Computed values

When Cl<sub>4</sub>FK<sub>2</sub>Ti [No. 123] is calculated with r2SCAN+U+rVV10, the hole mass (in the ab plane) is 32 m_e.
We ran r2SCAN on CaIn<sub>2</sub>TiO<sub>6</sub> (calcium indium titanium oxide) [No. 146] and found that its hole mass (in the ab plane) is 4.9 m_e and its hole mass (along c) is 6.9 m_e.